DFT results

Crystal & Symmetry & Functional & Theoretical energy band gap [eV] \\
\hline
NiZrS$_{2}$ & P3m1, #156 & r2SCAN & 0.00 \\
TlNbOCl$_{4}$ & C2, #5 & HSE06 & 2.62 \\
Ra$_{5}$Sc$_{4}$O$_{11}$ & I4/mmm, #139 & HSE06 & 3.02 \\
CaVO$_{3}$(OH) & P1, #1 & an optimally tuned hybrid & 6.10 \\